r2SCAN predicts that Y2Ge [Imma, #74] has a formation energy of -0.78 eV/atom.

In experiments on CoF3 (R-3c), the formation enthalpy is -2.03 eV/atom (single crystal, 298 K). HSE06 gives CoF3 [C2/c, #15] a formation energy of -2.25 eV/atom.

r2SCAN predicts that TiMoAl6 [Cmmm, #65] has a formation energy of -0.41 eV/atom.

r2SCAN gives ZrSnGe2 [Cmcm, #63] a formation energy of -0.36 eV/atom.

r2SCAN predicts that tetragonal Lu2Ge2O7 has a formation energy of -2.80 eV/atom.

r²SCAN+rVV10 gives InSbS [R-3m, #166] a formation energy of -0.42 eV/atom.

r2SCAN predicts that Al2RuO5 [Cmcm, #63] has a formation energy of -2.35 eV/atom.

r²SCAN+rVV10 gives ZrSe4 [P21/m] a formation energy of -0.95 eV/atom.

r²SCAN+rVV10 gives Cr2SnTe5 [P3] a formation energy of -0.34 eV/atom.

r2SCAN predicts that V3MnB8 [P6/mmm, #191] has a formation energy of -0.64 eV/atom.

r2SCAN predicts that Al3NbO6 [P1] has a formation energy of -3.07 eV/atom.

r2SCAN predicts that YMgZrN3 [Cmcm, #63] has a formation energy of -1.29 eV/atom.

r2SCAN predicts that Fe2CN [P-42m, #111] has a formation energy of 0.65 eV/atom.

r2SCAN predicts that ZrTcO4 [I41md, #109] has a formation energy of -2.64 eV/atom.

r2SCAN gives Cr5C2Se [P1, #1] a formation energy of -0.06 eV/atom.

r²SCAN+rVV10 predicts that Cr2Si [Pnma, #62] has a formation energy of -0.12 eV/atom.

r2SCAN gives HfTiN2 [R-3m] a formation energy of -1.91 eV/atom.

r²SCAN+rVV10 predicts that FeTa2Te6 [C2/m, #12] has a formation energy of -0.25 eV/atom.

r2SCAN gives YInW2N6 [I41/a] a formation energy of -0.66 eV/atom.

r²SCAN+U+rVV10 predicts that Bi3CuO6 [P2/m, #10] has a formation energy of -1.15 eV/atom.

r²SCAN+rVV10 predicts that Bi2NiS4 [C2/m, #12] has a formation energy of -0.44 eV/atom.

r²SCAN+rVV10 gives Mg5CrAs4 [Pmmn, #59] a formation energy of -0.59 eV/atom.

r2SCAN gives LaYCrO6 [Pc, #7] a formation energy of -3.00 eV/atom.

r²SCAN+U gives Cs5Ni2Fe3O10 [I-42d, #122] a formation energy of -1.53 eV/atom.